wurtzite zinc(II) oxide, Cr incorporated on the Zn sublattice (Cr_Zn), charge +2, 2 unpaired electrons by GGA-PBEsol -> separation between the chromium atom and each of its 4 nearest oxygen atoms 1.80 Å, k_stretch(Cr–O) for the 4 nearest O atoms 13.9 eV/Å²